Q: What does HSE06 on r2SCAN geometries give for a Ga atom (neighbours O at 1.87, 1.96, 2.13 and 2.21 Å; nearest metal Zn at 3.02 Å; 1.76 Å from the defect) with the most spin in its sphere at an O vacancy (charge +1; the missing O was bonded to 2 Ga and 1 Zn; nearest metals Ga at 1.8 Å, Zn at 2.1 Å, Ga at 2.5 Å, In at 3.4 Å and In at 3.7 Å) in low-density a-InGaZnO₄ model with ρ = 5.24 g·cm⁻³ (remark: not checked against measurements; a learned potential made the glass; this method's Ga and In couplings were 30 to 70% too small in two measured radicals; the isotropic part lacks core polarization; this form is never the stable one in HSE06)?
A: The a_iso for ⁶⁹Ga is 3506 MHz, the smallest-magnitude principal value of the ⁶⁹Ga hyperfine tensor is 3437 MHz, the principal ⁶⁹Ga HFCC (middle in magnitude) is 3441 MHz and the largest-magnitude principal component of the gallium-69 hyperfine interaction is 3641 MHz.

Q: What does LAK on r2SCAN geometries give for a Ga atom (neighbours O at 1.84, 1.90 and 1.94 Å; H at 1.69 Å; nearest metal Ga at 2.82 Å; 1.66 Å from the defect) at an O vacancy holding one H (charge 0; as H on metal; the missing O was bonded to 3 Ga; nearest metals Ga at 1.7 Å, Ga at 2.0 Å, Ga at 2.2 Å, Ga at 3.0 Å and Ga at 3.4 Å) in amorphous Ga₂O₃ (a-Ga₂O₃) (remark: not checked against measurements; a learned potential made the glass; the isotropic part lacks core polarization; this form is never the stable one in HSE06)?
A: The a_iso for ⁶⁹Ga is 808 MHz, the smallest-magnitude principal value of the ⁶⁹Ga hyperfine tensor is 762 MHz, the principal ⁶⁹Ga HFCC (middle in magnitude) is 775 MHz and the largest-magnitude principal component of the gallium-69 hyperfine interaction is 888 MHz.